First-principles data

Formula  Symmetry  System  Functional  Remark  Result
PPd6Sb2  P-62m  -  optB88-vdW  -  DOS within ~0.2 eV of EF 0.573 states/eV per atom
IrRhZnSi  F-43m  (110) surface, 6.3 Å film  HSEsol  doubtful  DOS within ~0.2 eV of EF 0.308 states/eV per atom
Pd8AuZn2  C2/m  (001) surface, 17.8 Å film  r²SCAN+SOC  -  DOS within ~0.2 eV of EF 0.778 states/eV per atom
Mg4Au3As  R-3m  (10-10) surface, 5.3 Å film  r²SCAN  -  DOS within ~0.2 eV of EF 0.252 states/eV per atom
Cu2Hf  I4/mmm  (110) surface plane, 4.6 Å film  GGA-PBEsol  -  DOS within ~0.2 eV of EF 0.498 states/eV per atom
HfInScZn  P4mm  (110) surface plane, 4.5 Å film  GGA-PBEsol  -  DOS within ~0.2 eV of EF 1.581 states/eV per atom
Mn2ZnC  R-3m  (11-20) surface, 8.4 Å film  GGA-PBEsol  -  DOS within ~0.2 eV of EF 0.555 states/eV per atom; spin polarisation in the vicinity of the Fermi level -18.53 %; largest local magnetic moment (spin contribution) 2.434 Bohr magnetons
HfAs  Cmcm  (110) surface, 10.0 Å film  HSE  -  DOS within ~0.2 eV of EF 0.395 states/eV per atom
CaCoNiGe2  I-4m2  (100) surface, 7.9 Å film  r²SCAN  -  DOS within ~0.2 eV of EF 0.521 states/eV per atom; spin polarisation in the vicinity of the Fermi level 5.08 %; largest local magnetic moment (spin contribution) 1.390 Bohr magnetons
ordered SrNi2Ge0.5Si0.5  P-3m1  (10-10) surface plane, 10.5 Å film  GAM  doubtful  DOS within ~0.2 eV of EF 0.705 states/eV per atom
HfRh3Zr2  Immm  (010) surface plane, 8.7 Å film  LDA  -  DOS within ~0.2 eV of EF 0.815 states/eV per atom
Co3Ni  R-3m  (11-20) surface plane, 6.1 Å film  GGA-PBEsol  -  DOS within ~0.2 eV of EF 1.212 states/eV per atom; spin polarisation in the vicinity of the Fermi level -68.87 %; largest local magnetic moment (spin contribution) 1.902 Bohr magnetons
ScMnSi  P4/nmm  (100) surface, 7.5 Å film  HSE  -  DOS within ~0.2 eV of EF 0.415 states/eV per atom; spin polarisation in the vicinity of the Fermi level 0.56 %; largest local magnetic moment (spin contribution) 3.639 Bohr magnetons
Au4BaLa  -  thin film exposing the (11-20) face, about 7 Å thick (on the ordered crystal's own axes)  AM05  doubtful  DOS within ~0.2 eV of EF 0.514 states/eV per atom
Ge2NiRuTi2  Pmn2_1  (110) surface plane, 9.7 Å film  HSE  -  DOS within ~0.2 eV of EF 0.398 states/eV per atom
Ca2Ga6La  P6/mmm  -  HSE  -  DOS within ~0.2 eV of EF 0.396 states/eV per atom